Simulation summary

Compound  Symmetry  Functional  Isotropic shear modulus μ (Hill approximation) [GPa]  E<sub>VRH</sub> [GPa]  Second-order elastic constant C<sub>11</sub> [GPa]  Second-order elastic constant C<sub>12</sub> [GPa]  Second-order elastic constant C<sub>13</sub> [GPa]
KAlSbH  R3m  PBEsol  16.15  40.55  66.10  23.36  9.45